Computed values

Calculations on the (001) surface of gamma-MnO2 (space group C2/m, no. 12) (slab thickness = 6.0 Å) with r2SCAN+rVV10 (remark: not the ground state) yield an ionization potential of 7.28 eV. Calculations on the (101) surface of tetragonal Cs2I4Te (space group I4/mmm, no. 139) (slab thickness = 12.9 Å) with r2SCAN yield an ionization potential of 5.17 eV.